{"compound": "lanthanum monoantimonide", "space_group": "P4/mmm", "method": "r²SCAN", "energy relative to the Pm-3m structure [meV/atom]": -14.94}
{"compound": "plutonium antimonide", "space_group": "P4/mmm", "method": "HSE", "remark": "doubtful: it includes the strain energy of another functional's geometry", "energy relative to the Pm-3m structure [meV/atom]": -28.65}
{"compound": "CsGaCl₃", "space_group": "Fm3̄m", "method": "WC", "remark": "doubtful: it includes the strain energy of another functional's geometry", "energy relative to the Pm-3m structure [meV/atom]": -31.76}
{"compound": "cubic perovskite caesium magnesium fluoride", "system": "initialized in the P4/mbm phase", "method": "GGA-PBEsol", "energy relative to the Pm-3m structure [meV/atom]": 0.00}